Calculated properties

Sn2CdBeAs4 (I-42m, no. 121)
functional: MACE-MPA-0 (machine-learned potential)
bulk modulus K: 58 GPa

KAlC2O6 (R-3)
functional: SevenNet-0 (machine-learned potential)
bulk modulus K: 58 GPa

MoNaCl6 (R-3, no. 148)
functional: PET-OMat-S (machine-learned potential)
bulk modulus K: 8 GPa

FeSc5Se6 (P-31m, no. 162)
functional: PET-OMat-S (machine-learned potential)
remark: not the ground state
bulk modulus K: 74 GPa

Ir3Ge (I4/mcm, no. 140)
functional: PBEsol
bulk modulus K: 312 GPa

Zn3CdMgSe5 (Imm2, no. 44)
functional: MACE-MPA-0 (machine-learned potential)
bulk modulus K: 50 GPa

Mn2Au3 (I4/mmm, no. 139)
functional: r2SCAN
remark: not the ground state
bulk modulus K: 128 GPa

ordered RbSe0.75S0.25 (P3m1, no. 156)
functional: PBE0
bulk modulus K: 13 GPa

Mo3VN4 (P-3m1, no. 164)
functional: HSE06
bulk modulus K: 387 GPa

RuNiSrSiGe (C2221, no. 20)
functional: PET-OMat-S (machine-learned potential)
bulk modulus K: 78 GPa

BaFe2PAs (I4mm)
functional: PET-OMat-S (machine-learned potential)
bulk modulus K: 77 GPa

B2PN (P-4m2, no. 115)
functional: MACE-MPA-0 (machine-learned potential)
remark: doubtful: it relaxed to a cell whose proportions differ from the given one's by over 8%
bulk modulus K: 167 GPa

Pd4CuGaAs (P4/mmm)
functional: PBEsol
bulk modulus K: 170 GPa

Zn3MnO4 (P-43m, no. 215)
functional: PBEsol
bulk modulus K: 140 GPa

Zn2NaKSb2 (P-3m1, no. 164)
functional: SOGGA
bulk modulus K: 28 GPa

ScTiRu (P-62m)
functional: PBEsol
bulk modulus K: 134 GPa

GaSc6N7 (R-3, no. 148)
functional: PET-OMat-S (machine-learned potential)
bulk modulus K: 193 GPa

La5C (R-3m)
functional: r2SCAN
bulk modulus K: 29 GPa

ScSbS2F2 (Pmn21)
functional: HSE06+D3(BJ)
bulk modulus K: 27 GPa

PbLiAs (P4/nmm, no. 129)
functional: PBEsol
bulk modulus K: 48 GPa

PdSrCl4 (I4/mcm, no. 140)
functional: PBEsol
bulk modulus K: 40 GPa

InPt2Zn (Pmm2, no. 25)
functional: PET-OMat-S (machine-learned potential)
bulk modulus K: 151 GPa

CdZn3SeTeS2 (Amm2)
functional: PBEsol
bulk modulus K: 62 GPa

TaVIr2 (I-4m2)
functional: PET-OMat-S (machine-learned potential)
bulk modulus K: 261 GPa